Calculated properties

* ordered Hf0.5Zr0.5O2 (Pc), Mg-Y pair (Mg_Hf–Y_Zr), polar orthorhombic phase, Hf and Zr in alternate (001) planes, charge -1, atom: Y with 8 O at 2.21 to 3.04 Å, part of the defect: r2SCAN ΔSCF (remark: such values missed their lab check, which had only other elements) core-level Y 3d binding-energy shift (relative to Y on Hf's site at charge -1) 0.40 eV, initial-state part of the Y 3d shift (relative to Y on Hf's site at charge -1) 0.45 eV, final-state (screening) part of the Y 3d shift (relative to Y on Hf's site at charge -1) -0.05 eV
* cubic Y2O3 (Ia-3), substitutional Bi on the Y site (Bi_Y), charge +2, on the Y site with 6 O at 2.28 Å, atom: Y with 6 O at 2.21 to 2.42 Å, 3.6 Å from the defect: PBEsol ΔSCF on r2SCAN geometries (remark: such values missed their lab check, which had only other elements) core-level Y 3d binding-energy shift (relative to the same site in the perfect crystal) 0.64 eV, core-level Y 3d binding-energy shift (relative to the mean over Y's sites in the perfect crystal) 0.62 eV